rev-vdW-DF2 gives AlH2(hfac) adsorbed on Al/Cu-terminated θ-CuAl2(101) (hfac: hexafluoroacetylacetonate) a shortest bond from adsorbate Al to surface Cu of 2.47 Å, a shortest bond from adsorbate Al to surface Al of 3.05 Å, a shortest bond from adsorbate H to surface Cu of 1.60 Å, a shortest bond from adsorbate O to surface Al of 1.96 Å, a shortest bond from adsorbate C to surface Al of 2.15 Å and a longest Al-H bond length within the adsorbate of 1.80 Å.